formula	system	functional	remark	result
thermal ALD of Co on Co(0001) from Co(iPr-amd)2, then NH3	doses: 10 Pa for 2 s then 100 Pa for 10 s, with 5 s purges, iPr-amd: N,N'-diisopropylacetamidinate	a mean-field microkinetic model on r²SCAN+rVV10//rev-vdW-DF2 (worse than guessing on published processes)	this model missed its lab check; the precursor already loosens a ligand as it lands; the model has no sink for the precursor's carbon, so any that stays limits growth; the precursor may be bound too weakly, as this method favours another spin; saturation is unsure, as dense layers rebuild the surface; self-limited growth, with solid C favoured	net per-cycle Co growth at 300 °C 0.54 atoms/nm²
anatase TiO$_{2}$(001) hydroxylated to 4.7 terminal OH groups/nm²	surface Ti atom (bonded to 5 O, and to N of the adsorbate; 1.6 Å below the adsorbate-free surface's top heavy atom; one of 2 alike) beside intact adsorbed N2H4, areal coverage of 0.78 per square nanometer	PBEsol ΔSCF on r²SCAN+rVV10 geometries	the real surface's full reconstruction is left out; its calibration, in a metal, may not carry over; less sure for a transition metal in a compound	Ti 2p3/2 core-level binding energy (CLBE, from the surface's pre-adsorption vacuum level, aligned to one measured peak) 462.96 eV